First-principles data

Calculations on the reaction Ge2H6 → GeH3* + GeH3* on p(2×2) asymmetric-dimer structure of clean Ge(100) (1.28 nm² cell, gas at 10 Pa) with transition-state theory on rev-vdW-DF2//r2SCAN+rVV10 (remark: this method missed its lab check on sticking probabilities; a lower path may exist; an approximate top, which may be no true saddle) yield an Arrhenius activation energy of the reaction from the adsorbed state at 250 °C of 0.57 eV, a log10 of the forward rate constant from the adsorbed state (s⁻¹) at 250 °C of 6.7, a log10(k_rev/s⁻¹) at 250 °C of -4.8 and a log10 of the reaction probability at 250 °C of -5.3.
Calculations on the reaction O-H* + ZrCp(NMe2)3 → O-Zr(C5H5)(NMe2)2* + HNMe2 (ZrCp(NMe2)3 = (cyclopentadienyl)tris(dimethylamido)zirconium) at a full inhibitor layer of (dimethylamino)trimethylsilane (bound by SiMe3(NMe2) + H* → SiC3H9* + C2H7N; 2.5 per nm²), less one molecule per cell, on amorphous HfO2 with 6.7 OH/nm² (1.19 nm² cell, gas at 10 Pa) with transition-state theory on rev-vdW-DF2//r2SCAN+rVV10 (remark: not checked against measurements; a higher saddle may lie on the way; an unconfirmed saddle; one patch of a glass that a learned potential made; with estimated vibrations) yield an Arrhenius activation energy of the reaction from the adsorbed state at 250 °C of 0.80 eV, a log10 of the forward rate constant from the adsorbed state (s⁻¹) at 250 °C of 1.4, a log10(k_rev/s⁻¹) at 250 °C of 6.9 and a log10 of the reaction probability at 250 °C of -9.2.
With transition-state theory on r2SCAN+rVV10, we obtain for the reaction Si-H* + MoO2Cl2 → Si-Cl* + MoHO2Cl on silicon (100) surface, 2×1 dimer reconstruction, with one hydrogen atom on each dimer atom (1.18 nm² cell, gas at 10 Pa) (remark: this method missed its lab check on sticking probabilities; a lower, reacted state exists) an Arrhenius activation energy of the reaction from the adsorbed state at 250 °C of 0.99 eV, a log10 of the first-order pre-exponential factor for reaction of the adsorbed species in s⁻¹ at 250 °C of 12.1, a log10 of the forward rate constant from the adsorbed state (s⁻¹) at 250 °C of 2.6, a log10(k_rev/s⁻¹) at 250 °C of 7.4 and a log10 of the reaction probability at 250 °C of -10.8.
Calculations on the reaction C10H23Si* + H2 → C10H24Si + H* at a full inhibitor layer of (dimethylamino)dimethyl(octyl)silane (bound by SiMe2(nOct)(NMe2) + H* → SiC10H23* + C2H7N; 0.7 per nm²) on methyl-terminated amorphous SiO2 with residual OH (2.8 Si-CH3 and 1.4 OH per nm²), a model of SiOCH (1.45 nm² cell, gas at 10 Pa) with transition-state theory on optB88-vdW//r2SCAN+rVV10 (remark: r2SCAN+rVV10 missed its lab check on layers' densities and losses; crowded by its periodic images; one patch of a glass that a learned potential made; the slab may have a lower form) yield an Arrhenius activation energy of the reaction from the adsorbed state at 250 °C of 2.57 eV, a log10 of the forward rate constant from the adsorbed state (s⁻¹) at 250 °C of -13.8, a log10(k_rev/s⁻¹) at 250 °C of -2.6 and a log10 of the reaction probability at 250 °C of -26.3.